{"formula": "the reaction CNC(CH2)NC* → CH2CNC* + CN* on Ru(0001) precovered with 3.9 N per nm²", "case": "1.02 nm² cell", "xc": "RPBE//rev-vdW-DF2", "remark": "not checked against measurements; the layer rearranges into a higher form than its reference, and a lower one may exist; the search may have missed a lower arrangement of the layer", "ΔrE for separately adsorbed species [eV]": 0.12}
{"formula": "gaseous CuCl(OH)⁻", "case": "singlet, anion of: chloro(hydroxo)copper", "xc": "ωB97X-D3(BJ)", "Cu–Cl interatomic distance [angstrom]": 2.150, "Cu–O interatomic distance [angstrom]": 1.844, "Cl–Cu–O valence angle [deg]": 178}
{"formula": "rearranged form of amorphous Si3N4 with F and NH, after replacing 0.9 N per nm² by 3 F each", "case": "1.16 nm² cell", "xc": "rev-vdW-DF2//r2SCAN+rVV10", "remark": "one patch of a glass that a learned potential made", "change in vacuum level on surface modification, aligned to the potential in the slab interior [eV]": 0.24}
{"formula": "hexagonal SiC (4H, P6₃mc) containing 7.6×10²⁰ As atoms/cm³ in place of 1.56% of the C atoms", "case": "periodic array of neutral dopants, site beside 4 Si (hexagonal), at the undoped r2SCAN lattice, site symmetry 3m, no spin-orbit coupling", "xc": "r2SCAN meta-GGA", "remark": "not checked against measurements", "calculated energy gap of the pure host crystal [eV]": 2.605}
{"formula": "the aqueous reaction Cl2 + In(OH)2(PH2)(H2O) → PH2Cl + InCl(OH)2(H2O)", "case": "undissociated molecules at 1 mol/L in pure water, no explicit solvent", "xc": "PBE0-D3(BJ)/SMD//B3LYP-D4", "remark": "checked against only a few measurements", "Gibbs free energy change for the reaction at 25 °C [kJ mol⁻¹]": -245.5}
{"formula": "AlH(CH₃)₂ on the Al-terminated (100) surface of RuAl", "xc": "detailed balance with unit sticking on rev-vdW-DF2", "remark": "this method missed its lab check on binding energies", "log₁₀ of the desorption rate coefficient in s⁻¹ at 200 °C": -1.8, "log₁₀ of the desorption rate coefficient in s⁻¹ at 300 °C": 1.7, "log₁₀ of the desorption rate coefficient in s⁻¹ at 400 °C": 4.2}
{"formula": "gas-phase reaction Fe(iPr-fmd)2 → Fe(iPr-fmd) + iPr-fmd", "case": "iPr-fmd: N,N'-diisopropylformamidinato", "xc": "r2SCAN-D4//PBE0-D3(BJ)", "remark": "not checked against measurements; a ground state's spin is unsure", "bond dissociation energy at 298 K (as an enthalpy) [kJ mol⁻¹]": 413.2}
{"formula": "clean Co(0001)", "case": "O atom (in CO; bonded to C) of reacted Mo(CO)6 (split into C5MoO5 (on Co) and CO (on Co)), coverage 1.19 per nm²", "xc": "r2SCAN+rVV10", "remark": "other products may be lower", "length of the O–C bond [angstrom]": 1.18, "height h above the top non-H atom of the adsorbate-free slab [angstrom]": 2.6}
{"formula": "a-SiOCN (11 at.% H, Si₄₀O₄₀N₁₈C₁₀H₁₄ supercell)", "case": "one Ne atom, at one cell's lowest site, centred 2.65 Å from the nearest atom of the undisturbed glass, closest contact Ne to H 2.65 Å", "xc": "r2SCAN+rVV10", "remark": "not checked against measurements; the glass is a bond-switching model", "insertion energy (from the gas phase, negative when bound) [eV]": -0.14, "zero-point energy correction to the solution energy [eV]": 0.01}
{"formula": "ZrSiO₄", "sg": "I4₁/amd", "case": "tungsten at an interstitial site (Wᵢ)", "xc": "r2SCAN with HSE06 band edges", "remark": "a lower state may be missing; an unsure finite-size correction", "ZPL position for electron capture by a center of charge +5 [eV]": 3.40, "relaxation energy for electron capture in charge state +5 [eV]": 0.64, "FWHM at room temperature of the luminescence from electron capture by a centre of charge +5 [eV]": 0.57}
{"formula": "clean amorphous InGaZnO₄", "case": "C atom (in C2H6Al; bonded to 3 H and Al, and to Zn of the surface) of reacted AlMe3 (split into C2H6Al (on O and Zn) and CH3 (on In)), coverage 0.86 per nm²", "xc": "r2SCAN+rVV10", "remark": "one small patch, and a learned potential made the glass; other products may be lower", "shortest C–H bond length [angstrom]": 1.09, "C-H bond length (max) [angstrom]": 1.11, "length of the C–Al bond [angstrom]": 2.09, "adsorbate–surface C–Zn bond length [angstrom]": 2.21, "height h above the top non-H atom of the adsorbate-free slab [angstrom]": 0.4}
{"formula": "rutile SnO2", "sg": "P42/mnm", "case": "Se on O's site", "xc": "r2SCAN meta-GGA", "remark": "this charge state isn't settled", "nearest-neighbour distance dNN of Se (neighbour: Sn), charge 0 [angstrom]": 2.39, "off-centre displacement of the Se atom at charge 0 [angstrom]": 0.60}